Simulation summary

a-InGaZnO4 model prepared by cooling at 3 K/ps, O atom (bonded to 2 In and 2 Ga; 2.98 Å from the defect) at interstitial H (charge +1; as a hydroxyl; nearest metals Ga at 2.5 Å, Ga at 2.5 Å, In at 2.7 Å, In at 2.7 Å and In at 3.0 Å) by r2SCAN (remark: such values missed their lab check; a learned potential made the glass; the sign means little, as η is near 1) => quadrupole coupling C_Q of ¹⁷O 2.36 MHz, field-gradient asymmetry η 0.93